DFT results

Task: estimate the HSE06 result for CsKTeCl6 (F-43m) (+4.5% biaxial strain in the (111) plane).
Answer: theoretical lowest direct band-gap energy E_dir 3.633 eV

Task: estimate the HSE06@PBE result for Al3YLa2O9 (No. 123) (+1.5% biaxial strain in the (001) plane).
Answer: theoretical lowest direct band-gap energy E_dir 5.136 eV